Formula; Case; Theory; Remark; Bader charge of Hf (ground state) [e]; Bader charge of Hf (with the core hole, counting its charge) [e]; Range of the initial-state Hf 4f7/2 shifts over the like atoms (highest less lowest) [eV]
pristine monoclinic HfO2(-111); "surface Hf atom (bonded to 6 O, and to Cl of the adsorbate; 1.3 Å below the adsorbate-free surface's top heavy atom; one of 3 alike) beside reacted SOCl2 (split into ClOS (on Hf and O) and Cl (on Hf)), coverage 0.76 per nm²"; r²SCAN on r²SCAN+rVV10 geometries; other products may be lower; 2.62; 2.74; 0.51